{"formula": "spinel CuZr2S4", "xc": "r2SCAN+rVV10", "volumetric mass density [g cm⁻³]": 4.46, "signed distance to the hull of all other phases (positive above) [meV/atom]": -5, "cohesive energy [eV per atom]": 5.61, "DOS at the Fermi level [per eV per atom]": 0.38}
{"formula": "Sr7Zr(BO3)6", "sg": "No. 148", "xc": "r²SCAN", "E_form [eV per atom]": -3.12}
{"formula": "Pd5Au2Sn (114)", "sg": "No. 139", "xc": "r²SCAN", "surface formation energy [J m⁻²]": 1.27}
{"formula": "Ba3FeNb2O9", "sg": "No. 164", "xc": "r2SCAN+U", "E_form [eV per atom]": -3.09}
{"formula": "AcAs", "sg": "No. 225", "xc": "r²SCAN", "net magnetic moment μ [μ_B/atom]": 0.00}
{"formula": "CdCr2Se3S", "sg": "Imm2", "xc": "r²SCAN", "maximum atomic magnetic moment μ_max [μB]": 2.88, "net magnetization [T]": 0.46, "ferromagnetic stabilization energy relative to the lowest competing magnetic order [meV per magnetic atom]": 14}
{"formula": "cubic Laves phase ThIr2", "xc": "r²SCAN", "bulk modulus [GPa]": 216}
{"formula": "TiMnPt2", "sg": "No. 123", "xc": "r²SCAN", "maximum atomic magnetic moment μ_max [μB]": 3.65, "net magnetization [T]": 0.57, "abs(P(EF)) [%]": 93, "ferromagnetic stabilization energy relative to the lowest competing magnetic order [meV per magnetic atom]": 173}
{"formula": "TiSnSb", "sg": "No. 70", "xc": "r²SCAN", "volumetric mass density [g cm⁻³]": 7.31, "cohesive energy [eV per atom]": 3.83, "DOS at the Fermi level [per eV per atom]": 0.52}
{"formula": "LaAsS3", "sg": "No. 33", "xc": "r²SCAN", "shear modulus [GPa]": 20, "elastic modulus (E) [GPa]": 53}
{"formula": "ordered ZnSn0.5Si0.5N2", "sg": "No. 31", "xc": "HSE06", "calculated minimum direct band gap [eV]": 2.59, "volumetric mass density [g cm⁻³]": 5.90, "signed distance to the hull of all other phases (positive above) [meV/atom]": 34}
{"formula": "V3Ga2N", "sg": "P4132", "case": "double counting: fixed, bands: pbesol, kelvin: 600", "xc": "PBEsol+DMFT at 600 K with a fixed double counting", "percentage of magnetic-ion-derived states at the poorer edge of the DMFT gap Eg, reported as 0 if Eg is zero or set by a wide band [%]": 0.00}